{"formula": "SrLa2SnO6", "sg": "P2_1/c, no. 14", "case": "pressure: 1.5 GPa", "xc": "PBEsol", "volume [Å^3/atom]": 15.2}